Calculated properties

Calculations on a two-dimensional (2D) nanosheet of GeO (space group Imm2, No. 44) (2 layers) with r²SCAN+rVV10 (remark: doubtful) yield a hole mass (harmonic mean over directions) of 3.076 m_e. With DFT (r2SCAN), we obtain for the (10-10) surface of BaCoO2 (space group P3121) (6.6 Å film) a magnetic moment of 0.75 μB/atom. With AM05, we obtain for Pd substituting for Pt (site 2 of 3) in La3Pt4 (space group R-3) (1 in 16) (remark: doubtful: it includes the strain energy of another functional's geometry) a substitution energy of 0.40 eV. Calculations on I replacing Se (I_Se) in Pd5HgSe (space group P4/mmm, No. 123) (1 in 4) with DFT (r2SCAN) yield a density of states within about 0.4 eV of the Fermi level of 0.376 states/eV per atom. Calculations on Ga5Al3P3As5 (space group P3m1, No. 156) with hybrid DFT (HSE06) yield a calculated widest gap near the Fermi level of 1.720 eV and a calculated gap between filled and empty levels of 1.720 eV. With SOGGA, we obtain for Ir8Pt (space group C2/m, No. 12) a density of states within about 0.4 eV of the Fermi level of 1.013 states/eV per atom. Calculations on a neutral Cr vacancy in CrPt6Sb (space group P4/mmm) (32-atom cell, from the pure elements) with r²SCAN+rVV10 yield a formation energy of 1.65 eV. Calculations on Bi replacing Pd (Bi_Pd) in PdSiS3 (space group C2/m, No. 12) (1 in 6) with r²SCAN+rVV10 (remark: doubtful) yield a lattice constant a of 13.86 Å. Calculations on a neutral O vacancy defect (v_O) (site 2 of 3) in Sr3CaFe4O12 (space group P4/mmm, No. 123) (40-atom cell) with hybrid DFT (HSE06) yield a density of states within about 0.4 eV of the Fermi level of 0.059 states/eV per atom, a spin polarisation near the Fermi level of 99.90 % and a largest spin moment on one atom of 3.868 μB. With DFT-PBEsol, we obtain for Fe2Al (space group I41/amd, No. 141) a magnetic moment of 1.40 μB/atom. Calculations on Cu2CdGeS3Te (space group Cm, No. 8) with hybrid DFT (HSE06) yield a calculated band gap of 1.26 eV. Calculations on the (10-11) surface of Ba2Pt2Al (space group R-3m) (15.0 Å film) with DFT-PBEsol (remark: doubtful: the cells may differ in a second way, such as a distortion that only some of them made, so their differences needn't come from the stated change) yield a work function of 3.00 eV. Calculations on a (110) film of Ba3Ag5 (about 9 Å thick, with Sr for the outermost Ba) with hybrid DFT (HSE06) yield a density of states within about 0.2 eV of the Fermi level of 0.456 states/eV per atom. With hybrid DFT (HSE06), we obtain for Se (space group Pm-3m, No. 221) a density of states within about 0.4 eV of the Fermi level of 0.436 states/eV per atom. With DFT (r2SCAN), we obtain for Sc replacing Ta (Sc_Ta) in TaV2 Laves phase (space group Fd-3m, No. 227) (1 in 8) a lattice constant a of 7.131 Å, a mean distance from the doped site to its 16 nearest neighbours of 3.035 Å and a change in volume per atom of 1.254 %. Calculations on SrCu2O3 (space group Cmmm) with SCAN+rVV10 yield a density of states within about 0.4 eV of the Fermi level of 0.304 states/eV per atom.